First-principles data

Task: estimate the harmonic transition-state theory on optB88-vdW//rev-vdW-DF2 result for the N2H4* → NH2NH* + H* step on the (0001) facet of Ru precovered with 1.3 DMPD per nm² (1.59 nm² cell, dmpd: 2,4-dimethylpentadienyl) (remark: the same calculation in rev-vdW-DF2 missed its lab check on clean surfaces' barriers; any barrier to entering the layer is left out).
Answer: log10 of the unblocked reaction probability per gas-surface encounter at 300 °C (no blocking by the layer) 0.0

Q: What does harmonic transition-state theory on r2SCAN+rVV10//rev-vdW-DF2 give for the reaction AlH3(N(CH3)3)* → AlH3* + N(CH3)3* on Rh(111) precovered with 1.3 hfac per nm² (1.57 nm² cell, hfac: hexafluoroacetylacetonate) (remark: the same calculation in rev-vdW-DF2 missed its lab check on clean surfaces' barriers; only an estimate, as no saddle converged; the slab's lower magnetic state isn't used; may be too fast, as any rise to the separated fragments isn't counted)?
A: The log10 of the unblocked reaction probability per gas-surface encounter at 300 °C (no blocking by the layer) is 0.0.